Calculations on the gas-phase reaction Ir(Me-amd)(cod) → Ir(Me-amd) + cod (Me-amd: N,N'-dimethylacetamidinato, cod: 1,5-cyclooctadiene) with ωB97M-V//PBE0-D3(BJ) (remark: not checked against measurements) yield a bond dissociation energy at 298 K (as an enthalpy) of 466.3 kJ mol⁻¹, a ΔG$_{rxn}$ at 298 K and 1 bar of 402 kJ mol⁻¹, a ΔG$_{rxn}$ at 500 K and 1 bar of 357 kJ mol⁻¹ and a ΔG$_{rxn}$ at 700 K and 1 bar of 312 kJ mol⁻¹.